Calculations on monoclinic ordered In₀.₅Ga₀.₅Se₀.₇₅Te₀.₂₅ in Cm, monoclinic with r2SCAN+D3(BJ) yield a minimum first-shell coordination distance d_min of Ga of 2.458 Å and a distance from Ga to its farthest first-shell neighbor of 2.650 Å.
With HSE06, we obtain for monoclinic AgGaSeTe in Cc, monoclinic a minimum first-shell coordination distance d_min of Ga of 2.442 Å and a distance from Ga to its farthest first-shell neighbor of 2.630 Å.
Calculations on monoclinic Ga₄AlAs₃N₂ in C2, monoclinic with HSE06 yield a minimum first-shell coordination distance d_min of Ga of 1.988 Å and a distance from Ga to its farthest first-shell neighbor of 2.032 Å.